Computed values

surface reaction CH3C(C)C(CH3)CO_ads → CH2C(C)C(CH3)CO_ads + H_ads on single-crystal Ru(10-15) by harmonic transition-state theory on optB88-vdW//rev-vdW-DF2 (remark: the same calculation in rev-vdW-DF2 missed its lab check on barriers) → log10(k1/s⁻¹), forward step, T = 200 °C 11.4, log10(k1/s⁻¹), forward step, T = 300 °C 11.5, log10(k1/s⁻¹), forward step, T = 400 °C 11.7, log10 of the reverse rate coefficient in s⁻¹ per surface site at 300 °C, for unit coverages of the reacting species 6.6
surface reaction CH3CN_ads → CH2CN_ads + H_ads on single-crystal Mo(110) by harmonic transition-state theory on r2SCAN+rVV10//rev-vdW-DF2 (remark: the same calculation in rev-vdW-DF2 missed its lab check on barriers) → log10(k1/s⁻¹), forward step, T = 200 °C 4.2, log10(k1/s⁻¹), forward step, T = 300 °C 5.8, log10(k1/s⁻¹), forward step, T = 400 °C 6.8, log10 of the reverse rate coefficient in s⁻¹ per surface site at 300 °C, for unit coverages of the reacting species 6.6, log10 of the probability of reaction per surface impingement from the gas at 300 °C 0.0
reaction CH* → C* + H* on Al-terminated θ-CuAl2(001) by harmonic transition-state theory on r2SCAN+rVV10//rev-vdW-DF2 (remark: the same calculation in rev-vdW-DF2 missed its lab check on barriers) → log10(k1/s⁻¹), forward step, T = 200 °C -11.2, log10(k1/s⁻¹), forward step, T = 300 °C -6.9, log10(k1/s⁻¹), forward step, T = 400 °C -3.9, log10 of the reverse rate coefficient in s⁻¹ per surface site at 300 °C, for unit coverages of the reacting species 3.5
the reaction Al(CH3CH(CH2)CH3)I* → Al(CH3CH(CH2)CH3)* + I* on Al-terminated Al3Ta(110) by harmonic transition-state theory on r2SCAN+rVV10//rev-vdW-DF2 (remark: the same calculation in rev-vdW-DF2 missed its lab check on barriers; no saddle was found on the path) → log10(k1/s⁻¹), forward step, T = 200 °C 9.4, log10(k1/s⁻¹), forward step, T = 300 °C 10.1, log10(k1/s⁻¹), forward step, T = 400 °C 10.6, log10 of the reverse rate coefficient in s⁻¹ per surface site at 300 °C, for unit coverages of the reacting species 13.1
the reaction Al(CH3)3F* + RhF5* → Al(CH3)2F* + Rh(CH3)F5* on Al/Rh-terminated RhAl(110) by harmonic transition-state theory on rev-vdW-DF2 (remark: this method missed its lab check on barriers; only an estimate, as no saddle converged; further bonds break past the saddle) → log10 of the site-normalized forward rate constant in s⁻¹ at unit coverages, 200 °C -3.8, log10 of the site-normalized forward rate constant in s⁻¹ at unit coverages, 300 °C -0.9, log10 of the site-normalized forward rate constant in s⁻¹ at unit coverages, 400 °C 1.2, log10 of the reverse rate coefficient in s⁻¹ per surface site at 300 °C, for unit coverages of the reacting species 4.5
the reaction CO* → C* + O* on Sc/Si-terminated ScSi(010) (axes c < a < b) by harmonic transition-state theory on rev-vdW-DF2 (remark: this method missed its lab check on barriers; the program warned about an electronic state) → log10(k1/s⁻¹), forward step, T = 200 °C 6.0, log10(k1/s⁻¹), forward step, T = 300 °C 7.2, log10(k1/s⁻¹), forward step, T = 400 °C 8.0, log10 of the reverse rate coefficient in s⁻¹ per surface site at 300 °C, for unit coverages of the reacting species 3.9, log10 of the probability of reaction per surface impingement from the gas at 300 °C 0.0
the reaction Hf(NH3)CpCl2* → Hf(NH3)CpCl* + Cl* on Hf/N-terminated HfN(100) by harmonic transition-state theory on optB88-vdW//rev-vdW-DF2 (remark: the same calculation in rev-vdW-DF2 missed its lab check on barriers; the program warned about an electronic state) → log10(k1/s⁻¹), forward step, T = 200 °C 9.1, log10(k1/s⁻¹), forward step, T = 300 °C 9.8, log10(k1/s⁻¹), forward step, T = 400 °C 10.3, log10 of the reverse rate coefficient in s⁻¹ per surface site at 300 °C, for unit coverages of the reacting species 8.6
dissociation step *Ti(NH)Br → *TiBr + *NH on the (100) facet of TiN terminated by both N and Ti by harmonic transition-state theory on RPBE//rev-vdW-DF2 (remark: the saddle has no imaginary mode on a rigid slab) → log10(k1/s⁻¹), forward step, T = 200 °C -13.6, log10(k1/s⁻¹), forward step, T = 300 °C -9.0, log10(k1/s⁻¹), forward step, T = 400 °C -5.8, log10 of the reverse rate coefficient in s⁻¹ per surface site at 300 °C, for unit coverages of the reacting species 10.0
the reaction AlCpCl2* → AlCpCl* + Cl* on Al-terminated γ-TiAl(110) by harmonic transition-state theory on optB88-vdW//rev-vdW-DF2 (remark: the same calculation in rev-vdW-DF2 missed its lab check on barriers) → log10(k1/s⁻¹), forward step, T = 200 °C 11.4, log10(k1/s⁻¹), forward step, T = 300 °C 11.7, log10(k1/s⁻¹), forward step, T = 400 °C 11.8, log10 of the reverse rate coefficient in s⁻¹ per surface site at 300 °C, for unit coverages of the reacting species 12.6, log10 of the probability of reaction per surface impingement from the gas at 300 °C 0.0
the reaction AlHCl2* → AlCl2* + H* on Al/Sc-terminated Al3Sc(111) by harmonic transition-state theory on RPBE//rev-vdW-DF2 → log10(k1/s⁻¹), forward step, T = 200 °C 12.7, log10(k1/s⁻¹), forward step, T = 300 °C 12.8, log10(k1/s⁻¹), forward step, T = 400 °C 12.8, log10 of the reverse rate coefficient in s⁻¹ per surface site at 300 °C, for unit coverages of the reacting species 9.5, log10 of the probability of reaction per surface impingement from the gas at 300 °C 0.0
MoO(NH2)* decomposition to MoO(NH)* + H* over Mo/N-terminated β-Mo2N(001) by harmonic transition-state theory on RPBE//rev-vdW-DF2 (remark: the program warned about an electronic state) → log10(k1/s⁻¹), forward step, T = 200 °C 2.3, log10(k1/s⁻¹), forward step, T = 300 °C 4.2, log10(k1/s⁻¹), forward step, T = 400 °C 5.6, log10 of the reverse rate coefficient in s⁻¹ per surface site at 300 °C, for unit coverages of the reacting species 2.7
the reaction CHC(CF)O* → CHC(C)O* + F* on Cu(111) by harmonic transition-state theory on optB88-vdW//rev-vdW-DF2 (remark: the same calculation in rev-vdW-DF2 missed its lab check on barriers) → log10(k1/s⁻¹), forward step, T = 200 °C 4.3, log10(k1/s⁻¹), forward step, T = 300 °C 5.9, log10(k1/s⁻¹), forward step, T = 400 °C 7.0, log10 of the reverse rate coefficient in s⁻¹ per surface site at 300 °C, for unit coverages of the reacting species 5.7
reaction Ti(CH3)2(Cp)* → Ti(CH3)(Cp)* + CH3* on Si-terminated C49-TiSi2(021) (axes a < c < b) by harmonic transition-state theory on optB88-vdW//rev-vdW-DF2 (remark: the same calculation in rev-vdW-DF2 missed its lab check on barriers) → log10(k1/s⁻¹), forward step, T = 200 °C 5.4, log10(k1/s⁻¹), forward step, T = 300 °C 6.6, log10(k1/s⁻¹), forward step, T = 400 °C 7.5, log10 of the reverse rate coefficient in s⁻¹ per surface site at 300 °C, for unit coverages of the reacting species -2.8
elementary step Rh(CH2CHCH2)(CO)2* → Rh(CH2CHCH)(CO)2* + H* on the Si-terminated (011) surface of MnP-type RhSi (axes b < a < c) by harmonic transition-state theory on r2SCAN+rVV10//rev-vdW-DF2 (remark: the same calculation in rev-vdW-DF2 missed its lab check on barriers; a lower path, on which other bonds change too, may exist) → log10(k1/s⁻¹), forward step, T = 200 °C 0.1, log10(k1/s⁻¹), forward step, T = 300 °C 2.5, log10(k1/s⁻¹), forward step, T = 400 °C 4.3, log10 of the reverse rate coefficient in s⁻¹ per surface site at 300 °C, for unit coverages of the reacting species 0.9, log10 of the probability of reaction per surface impingement from the gas at 300 °C 0.0
surface reaction CH3C(CH3)OH_ads → CH3C(CH3)O_ads + H_ads on single-crystal Ni(111) by harmonic transition-state theory on r2SCAN+rVV10//rev-vdW-DF2 (remark: the same calculation in rev-vdW-DF2 missed its lab check on barriers) → log10(k1/s⁻¹), forward step, T = 200 °C 6.7, log10(k1/s⁻¹), forward step, T = 300 °C 7.8, log10(k1/s⁻¹), forward step, T = 400 °C 8.6, log10 of the reverse rate coefficient in s⁻¹ per surface site at 300 °C, for unit coverages of the reacting species 0.8
the reaction N2H4* → 2 NH2* on Rh(111) precovered with 4.0 NH per nm², 1.01 nm² cell by harmonic transition-state theory on optB88-vdW//rev-vdW-DF2 (remark: the same calculation in rev-vdW-DF2 missed its lab check on clean surfaces' barriers) → log10(k1/s⁻¹), forward step, T = 200 °C 8.6, log10(k1/s⁻¹), forward step, T = 300 °C 9.2, log10(k1/s⁻¹), forward step, T = 400 °C 9.7, log10 of the reverse rate coefficient in s⁻¹ per surface site at 300 °C, for unit coverages of the reacting species -0.4